Simulation summary

When orthorhombic SbNbTe₄ (No. 65) is calculated with PET-OMAD-S (machine-learned potential), the mean atomic volume is 32.6 Å³/atom.
When orthorhombic Fe₂BaP₂I₂ (No. 71) is calculated with MACE-MPA-0 (machine-learned potential) (remark: doubtful: it relaxed to a cell whose proportions differ from the given one's by over 8%), the mean atomic volume is 30.2 Å³/atom.